First-principles data

formula  space group  case  functional  unit cell dimension a [angstrom]  lattice constant c [angstrom]  mean dopant-site bond length (CN = 9) [angstrom]  change in cell volume per atom [%]
CaIn2Si2  No. 99  La substituting for Ca, 25% La doping  PBEsol  4.404  7.064  3.250  0.903